Simulation summary

YbAuIn (space group P-62m), isolated Ge impurity | r2SCAN (remark: it replaces Au) | ΔH_sol at saturation -0.04 eV | ΔV on adding the solute -1.1 Å³ per solute atom